Computed values

[transition-state theory on ωB97M-V//r2SCAN+rVV10] methylated amorphous SiO₂ with 2.8 × 10¹⁴ Si-CH₃/cm² and 1.4 × 10¹⁴ OH/cm² (SiOCH model), isopropoxodimethylaluminium adsorbed, 1.45 nm² cell (remark: not checked against measurements; one patch of a glass that a learned potential made; the slab may have a lower form): Arrhenius activation energy of molecular desorption (250 °C) = 1.42 eV, log10 of the rate constant of molecular desorption in s⁻¹ (150 °C) = 5.1, log10 of the rate constant of molecular desorption in s⁻¹ (250 °C) = 8.3, log10 of the rate constant of molecular desorption in s⁻¹ (350 °C) = 10.5, log10 of the rate constant of molecular desorption in s⁻¹ (450 °C) = 12.1